Computed values

r²SCAN+U+rVV10 run on AgCrSnCl6 (No. 149) finished: electrons per atom (filled shells, Sn 5p) = 1.3, electrons per atom (filled shells, Cl 3p) = 5.5, band centre from the valence band top (filled shells, Cl 3p) = -3.15 eV